Task: estimate the r2SCAN result for a V_Sb^{×} center (site 5 of 6) in trigonal Sb2STe2 (P3m1, #156) (pure-element reservoirs, 45-atom supercell) (remark: doubtful: it includes the strain energy of another functional's geometry).
Answer: defect formation energy 1.39 eV

Task: estimate the HSE06@PBE result for the (100) surface plane of alpha-PbO2-type GeO2 (6.5 Å thin film).
Answer: ionization potential 9.78 eV